Calculated properties

1. Ac2Pd6Si [R-3m]: RPBE (remark: relaxed again into space group Fm-3m) ΔE_O (RPBE) 0.31 eV, RPBE adsorption energy of CO -0.83 eV, DFT-RPBE adsorption energy of atomic oxygen minus that of CO 1.13 eV